Simulation summary

At the r2SCAN molecular dynamics level, a recoiling As atom in AlAs (F-43m) (bonded to 4 Al, 144-atom cell at 0 K, kicked about 3° off [-1-1-1], 3° from pointing at a bonded neighbour, on a line that passes 0.1 Å from the Al atom 2.5 Å ahead, one trajectory after a recoil of 11.9 eV) shows a ΔE_pot at 7.12 fs (relative to the pristine crystal) of 1.16 eV, a ΔE_pot at 9.26 fs (relative to the pristine crystal) of 2.04 eV, a ΔE_pot at 13.95 fs (relative to the pristine crystal) of 4.14 eV, a ΔE_pot at 19.43 fs (relative to the pristine crystal) of 4.66 eV, a ΔE_pot at 26.92 fs (relative to the pristine crystal) of 4.01 eV and a ΔE_pot at 40.55 fs (relative to the pristine crystal) of 5.32 eV.
According to r2SCAN, the S primary knock-on atom (PKA) in molybdenum disulfide (2H, bonded to 3 Mo, 150 atoms at 0 K, r2SCAN+rVV10 lattice, kick [-0.11 -0.89 1 -0.55], 104° off bond, 1.1 Å impact parameter with the S atom 4.7 Å ahead, one run after a 14.3 eV kick) (remark: not checked against measurements) has a trajectory's peak potential energy above that of the defect-free crystal of 11.22 eV.
According to r2SCAN molecular dynamics, the O primary knock-on atom (PKA) in disilicon dinitride oxide (sinoite structure, c < b < a, PKA bonded to 2 Si, 200-atom supercell, 0 K, recoil along [-0.15 1 0.99], 64° from the direction to a bonded neighbor, impact parameter 0.7 Å with the O atom 3.3 Å ahead, single trajectory, PKA energy 15.7 eV) has a ΔE_pot at 28.48 fs (relative to the pristine crystal) of 10.26 eV, a ΔE_pot at 41.82 fs (relative to the pristine crystal) of 12.33 eV, a ΔE_pot at 62.89 fs (relative to the pristine crystal) of 12.89 eV, a ΔE_pot at 93.68 fs (relative to the pristine crystal) of 11.96 eV, a ΔE_pot at 138.55 fs (relative to the pristine crystal) of 11.32 eV and a ΔE_pot at 209.64 fs (relative to the pristine crystal) of 10.75 eV.
At the RPBE on r2SCAN geometries level, the Sb primary knock-on atom (PKA) in aluminum antimonide (F-43m, #216) (primary knock-on atom with 4 bonds to Al, given 14.3 eV of kinetic energy along [1 0.08 0.09], 55° from head-on with a bonded neighbor, aimed 1.6 Å wide of the Al atom 4.9 Å ahead, one 144-atom simulation at 0 K) (remark: not checked against measurements) shows a trajectory's peak potential energy above that of the defect-free crystal of 10.68 eV.
At the r2SCAN molecular dynamics level, the W primary knock-on atom (PKA) in tungsten diselenide (2H phase, Se coordination 6, 150 atoms, 0 K, r2SCAN+rVV10 a and c, Miller-Bravais recoil direction [-0.32 1 -0.68 -0.47], 16° from the nearest bond, impact parameter 0.7 Å relative to the Se atom 2.4 Å ahead, one trajectory, recoil energy 29.7 eV) shows a ΔE_pot at 9.15 fs (relative to the pristine crystal) of 3.40 eV, a ΔE_pot at 13.53 fs (relative to the pristine crystal) of 7.34 eV, a ΔE_pot at 18.46 fs (relative to the pristine crystal) of 10.98 eV, a ΔE_pot at 28.35 fs (relative to the pristine crystal) of 8.33 eV, a ΔE_pot at 41.4 fs (relative to the pristine crystal) of 9.34 eV and a ΔE_pot at 62.58 fs (relative to the pristine crystal) of 13.95 eV.
According to r2SCAN molecular dynamics, the Hf primary knock-on atom (PKA) in hafnium oxide (baddeleyite-type P2_1/c (a < b < c, β = 99°), 7-fold coordinated by O, 192 atoms, T = 0 K, PKA direction [0.39 -0.19 -1], 57° from the direction toward a bonded neighbour, passing 1.2 Å from the O atom 3.5 Å ahead, one run at E_PKA = 42.8 eV) (remark: may be off, as a trajectory didn't conserve energy well) has a ΔE_pot at 92.59 fs (relative to the pristine crystal) of 25.41 eV, a ΔE_pot at 138.32 fs (relative to the pristine crystal) of 29.43 eV, a ΔE_pot at 208.14 fs (relative to the pristine crystal) of 28.25 eV, a ΔE_pot at 309.01 fs (relative to the pristine crystal) of 25.97 eV, a ΔE_pot at 462.7 fs (relative to the pristine crystal) of 21.73 eV and a ΔE_pot at 695.07 fs (relative to the pristine crystal) of 13.99 eV.
According to RPBE on r2SCAN geometries, the Sb primary knock-on atom (PKA) in gallium antimonide (F-43m, #216) (primary knock-on atom with 4 bonds to Ga, given 13.1 eV of kinetic energy along [1 0.08 0.09], 55° from head-on with a bonded neighbor, aimed 1.6 Å wide of the Ga atom 4.8 Å ahead, one 144-atom simulation at 0 K) (remark: not checked against measurements) has a trajectory's peak potential energy above that of the defect-free crystal of 9.57 eV.
According to PBEsol on r2SCAN geometries, the S primary knock-on atom (PKA) in tungsten disulfide (2H structure, 3-fold W coordination, 150 atoms per simulation cell, 0 K, r2SCAN+rVV10 lattice, initial velocity ≈3° from [10-10] and 65° from one of the atom's outgoing bond vectors, along a line missing the W 3.7 Å ahead by 1.4 Å, single 24.8 eV recoil event) (remark: not checked against measurements; may be off, as a trajectory didn't conserve energy well) has a trajectory's peak potential energy above that of the defect-free crystal of 18.70 eV.
According to HSE06 on r2SCAN geometries, the As primary knock-on atom (PKA) in GaInAs2 (CuAu-ordered ZB, first shell 2 Ga and 2 In, 144 atoms per supercell, 0 K, recoil direction [-1 0.25 0.08], 41° off the closest bond, b = 1.6 Å from the Ga atom 1.9 Å downstream, single run, E_R = 17.2 eV) (remark: not checked against measurements) has a trajectory's peak potential energy above that of the defect-free crystal of 14.16 eV.
At the RPBE on r2SCAN geometries level, the O primary knock-on atom (PKA) in magnesium oxide (Fm-3m, #225) (primary knock-on atom with 6 bonds to Mg, given 81 eV of kinetic energy along [0.63 1 -0.58], 40° from head-on with a bonded neighbor, aimed 0.9 Å wide of the Mg atom 3.5 Å ahead, one 184-atom simulation at 0 K) (remark: not checked against measurements) shows a trajectory's peak potential energy above that of the defect-free crystal of 53.65 eV.
According to HSE06 on r2SCAN geometries, the Al primary knock-on atom (PKA) in aluminum nitride (P63mc, #186) (wurtzite lattice, 4 N nearest neighbours, simulation cell of 192 atoms at 0 K, initial velocity at roughly 3° to [000-1] and 69° to the direction towards a bonded neighbour, along a line passing 0.2 Å from the N atom 3.1 Å in front, a single 106 eV recoil event) (remark: not checked against measurements) has a trajectory's peak potential energy above that of the defect-free crystal of 71.38 eV.
At the r2SCAN molecular dynamics level, the Te primary knock-on atom (PKA) in antimony telluride (tetradymite structure, site with 3 Sb neighbours, 140 atoms, T = 0 K, r2SCAN+rVV10 lattice, knock-on along [-1 0.34 0.66 -0.45] at 100° to the closest bond direction, path passing 1.7 Å from the Te atom 3.5 Å ahead, one run, E_PKA = 17.2 eV) shows a ΔE_pot at 7.4 fs (relative to the pristine crystal) of 0.27 eV, a ΔE_pot at 11.86 fs (relative to the pristine crystal) of 0.61 eV, a ΔE_pot at 16.37 fs (relative to the pristine crystal) of 1.03 eV, a ΔE_pot at 23.24 fs (relative to the pristine crystal) of 1.76 eV, a ΔE_pot at 35.16 fs (relative to the pristine crystal) of 3.70 eV and a ΔE_pot at 51.6 fs (relative to the pristine crystal) of 7.72 eV.
According to r2SCAN molecular dynamics, the P primary knock-on atom (PKA) in gallium phosphide (F-43m, #216) (primary knock-on atom with 4 bonds to Ga, given 39.1 eV of kinetic energy along [0.32 -0.48 1], 26° from head-on with a bonded neighbor, aimed 1.0 Å wide of the Ga atom 2.1 Å ahead, one 144-atom simulation at 0 K) (remark: may be off, as a trajectory didn't conserve energy well) has a ΔE_pot at 3.63 fs (relative to the pristine crystal) of 2.83 eV, a ΔE_pot at 5.15 fs (relative to the pristine crystal) of 6.40 eV, a ΔE_pot at 7.63 fs (relative to the pristine crystal) of 14.50 eV, a ΔE_pot at 11.66 fs (relative to the pristine crystal) of 13.49 eV, a ΔE_pot at 17.68 fs (relative to the pristine crystal) of 7.46 eV and a ΔE_pot at 25.81 fs (relative to the pristine crystal) of 12.17 eV.
According to PBEsol on r2SCAN geometries, the O primary knock-on atom (PKA) in IGZO (layered, ordered Ga/Zn sites, lattice constants b < a < c, 2 Ga + 2 Zn neighbours, 182 atoms, T = 0 K, PKA direction [0.39 -1 -0.17], 62° from the nearest bond direction, impact parameter 0.5 Å on the O atom 4.2 Å along the path, single run with E_PKA = 14.3 eV) (remark: not checked against measurements; may be off, as a trajectory didn't conserve energy well; may depend on the k-points and the cell's size) has a trajectory's peak potential energy above that of the defect-free crystal of 9.89 eV.